{"compound": "SrCd3Ga", "space_group": "I4mm", "method": "PBEsol", "energy of formation [eV/atom]": -0.3}
{"compound": "Fe2AlGe", "space_group": "P4/mmm, #123", "method": "PBEsol", "density of states within about 0.4 eV of the Fermi level [states/eV per atom]": 0.881, "spin polarisation near the Fermi level [%]": -9.29, "highest zone-centre vibration of the computed cell [cm⁻¹]": 404.7, "largest spin moment on one atom [μB]": 0.090, "energy of mixing from FeAl and FeGe in the Pm-3m structure [meV/atom]": -61.73}